First-principles data

A neutral H<sub>i</sub> center in NZr (space group I4/mmm) (32-atom supercell at -0.75% equibiaxial strain parallel to (001), Zr-rich growth conditions) was studied in GGA-PBE, where its ΔE<sub>f</sub> equals 1.5 eV.
Within LDA, a neutral H interstitial in HfTiS2Se2 (space group P-3m1) (24-atom cell, from the pure elements) (remark: doubtful: it includes the strain energy of another functional's geometry) is found to have a ΔE<sub>f</sub> of -0.1 eV.
Within r2SCAN+D3(BJ), a neutral Ti<sub>Hf</sub> center in HfSe<sub>2</sub>Te<sub>2</sub>Ti (space group P3m1) (supercell size: 24 atoms, reference: pure elements) is found to have a ΔE<sub>f</sub> of 0.6 eV.
A neutral V<sub>W</sub> center in NbSe<sub>3</sub>TeW (space group P3m1) (supercell size: 24 atoms, reference: pure elements) was studied in rev-vdW-DF2 (remark: doubtful: it includes the strain energy of another functional's geometry), where its ΔE<sub>f</sub> equals 4.2 eV.
A neutral Nb vacancy in ScNbInC (space group P63mc) (32-atom cell, from the pure elements) was studied in r²SCAN, where its ΔE<sub>f</sub> equals 5.0 eV.
Within LDA, a neutral Mg<sub>Ca</sub> center in CaMgSi (space group Pnma) (supercell size: 24 atoms, reference: pure elements) (remark: doubtful: it includes the strain energy of another functional's geometry) is found to have a ΔE<sub>f</sub> of 1.3 eV.
A neutral Al<sub>i</sub> center in Al<sub>4</sub>As<sub>3</sub>GaSb<sub>2</sub> (space group Cm) (supercell size: 30 atoms, reference: pure elements) was studied in r²SCAN, where its ΔE<sub>f</sub> equals 3.0 eV.
A neutral O vacancy (site 2 of 8) in MgZn7O8 (space group Pm) (32-atom cell, from the pure elements) was studied in PBE+D3(BJ) (remark: doubtful: it includes the strain energy of another functional's geometry), where its ΔE<sub>f</sub> equals 4.3 eV.